Simulation summary

ordered Hf0.5Zr0.5 in P-6m2, no. 187, (0001) in-plane biaxial strain of +3% by DFT (LDA) → minimum optical phonon frequency ω_min at the Γ point (imaginary modes negative) 79.83 cm⁻¹
COS (carbonyl sulfide) in R3m, no. 160, under 8 GPa by optPBE-vdW → mean atomic volume 15 Å^3/atom
Au2Sr in P6/mmm, no. 191, at the lattice parameters of BaAu2 by DFT-PBEsol → bulk modulus 40 GPa
TiVN2 in R-3m, -2.25% biaxial strain in the (0001) plane, other dimensions held by TM → electronic DOS in a window of about ±0.2 eV centered on the Fermi energy 0.552 states/eV per atom
ordered CdSe0.5Te0.5 in Pmmn, no. 59 by DFT-PBEsol → enthalpy of formation -0.3 eV/atom
rock-salt LuBi in Fm-3m, -1.5% uniaxial strain along [001], other dimensions held by LDA+SOC → electronic DOS in a window of about ±0.2 eV centered on the Fermi energy 0.189 states/eV per atom, average electron speed at the Fermi level 6.865 10⁵ m/s
AuGaTe2 in I-42d, no. 122 by DFT (LDA) → elastic constant C44 25.17 GPa, ν (Hill average) 0.361, longitudinal wave speed cL in a polycrystal 3.404 km/s, vt (polycrystal) 1.587 km/s, Debye temperature ΘD from the average sound velocity 172.8 K
ordered TiPdCuGa0.5Al0.25In0.25 in I-42m, no. 121 by PET-OMAD-S (machine-learned potential) → Hill shear modulus 40.28 GPa, E_VRH 110.5 GPa, elastic constant C11 161.5 GPa, elastic constant C12 135.3 GPa, elastic constant C13 133.4 GPa, elastic constant C33 166.0 GPa
Cu2SiSrTe4 in I222, no. 23 by hybrid DFT (HSE06) → enthalpy of formation -0.6 eV/atom
GeHgTe4Zn2 in C2/m, no. 12 by DFT-PBEsol → enthalpy of formation -0.1 eV/atom
Ta3W13 in Amm2, no. 38, +2% [010] uniaxial strain by PET-MAD-S 1.6 (machine-learned potential) → ΔE vs. the undeformed cell 5.823 meV atom⁻¹, applied uniaxial stress (σ > 0 for tension) 5.645 GPa
C26H10F4S4 in P21/c, no. 14 by rVV10 (remark: without LO-TO splitting) → highest optical phonon frequency at Γ 3151 cm⁻¹